First-principles data

diamond cubic Si in Fd-3m, Bi on Si's site, charge 0, spin 1/2, about Td symmetry by HSE06 (remark: the cell is far too small for this state) -> net spin on all the Bi atoms 0.01 electrons, net spin on all the Si atoms 0.99 electrons